DFT results

## bulk AlAs (F-43m) in which 3.12% of the arsenic sites are occupied by carbon (impurity density 6.8×10²⁰ cm⁻³), periodic array of neutral dopants, at the undoped r2SCAN lattice, site symmetry -43m
r²SCAN results
remark: not checked against measurements
mean bond distance between the carbon atom and its first neighbours: 2.025 angstrom
distance of C from the ideal lattice position: 0.00 angstrom
average nearest-neighbor distance of the replaced atom in the undoped crystal: 2.459 angstrom